First-principles data

- alpha-aluminum oxide (R-3c), La<sub>Al</sub>–V<sub>O</sub>, charge -1, spin 1/2, about C1 symmetry, nucleus: Al with 5 O at 1.82 to 2.06 Å, 2.76 Å from the atom with the most spin: DD-PBE0 on HSE06 geometries ²⁷Al C<sub>Q</sub> -11.5 MHz, net spin within the atom's Voronoi cell 0.297 electrons
- wurtzite AlN (P63mc), Zr on Al's site next to interstitial N, charge -1, spin 1/2, about C1 symmetry, nucleus: Al with 4 N at 1.76 to 1.91 Å, 3.36 Å from the atom with the most spin: HSE (remark: this charge is never the stable one) ²⁷Al C<sub>Q</sub> -8.36 MHz, η<sub>Q</sub> 0.87, net spin within the atom's Voronoi cell -0.001 electrons, l = 0 projected spin population in the atom's PAW sphere -0.002 electrons, spin-up minus spin-down p occupation in the atom's PAW sphere -0.002 electrons, d contribution to the site's PAW-sphere spin magnetisation 0.004 electrons